1. NaCuAsO4 [I-4]: PBEsol maximum atom-resolved spin moment 0.616 μB
2. LiRuF6 [P312], (11-20) plane strained biaxially by +1%: BLYP maximum atom-resolved spin moment 2.057 μB
3. defect chalcopyrite manganese thiogallate, +3% (001) biaxial strain, out-of-plane dimension fixed: HSE06 maximum atom-resolved spin moment 4.535 μB, ΔE vs. the undeformed cell 10.57 meV atom⁻¹, direction-averaged in-plane stress σ_ip (positive for tension) 2.401 GPa
4. Mg2NiO3 [Immm], -1.5% axial strain along [100] at fixed cross-section: OFR2 maximum atom-resolved spin moment 1.507 μB, ΔE vs. the undeformed cell 2.476 meV atom⁻¹, tension-positive uniaxial stress -5.501 GPa
5. VCr3Se3S3 [P1]: LDA (remark: not the ground state) maximum atom-resolved spin moment 2.758 μB
6. SrCoF6 [R-3m]: r2SCAN+rVV10 maximum atom-resolved spin moment 3.471 μB